Formula; Case; Method; Remark; Transition-state Si–H bond length for the bond being broken [angstrom]; Magnitude of the imaginary frequency at the transition state in the rigid-slab approximation [cm⁻¹]; net charge on the adsorbate at the saddle point (Bader partitioning) [e]; Zero-point energy correction to the forward activation energy [eV]
SiHCl3* → SiCl3* + H* reaction on dmap-precovered (1.9 dmap/nm²) NiSi(111) with Ni/Si termination; 1.54 nm² cell, dmap: 1-dimethylamino-2-propoxide; rev-vdW-DF2; "the layer has a lower arrangement that the search missed; the barrier may be too low, as DFT didn't follow the whole path"; 1.77; 621; -0.47; -0.14
SiH2Cl2* dissociation to SiHCl2* and H* on the Co/Si-terminated CoSi(100) surface at a preadsorbed CH2CHCH2 coverage of 3.4 nm⁻²; slab area 1.17 × 10⁻¹⁴ cm² per cell; rev-vdW-DF2; the layer rearranges into a higher form than its reference, and a lower one may exist; 2.62; 447; -0.46; -0.06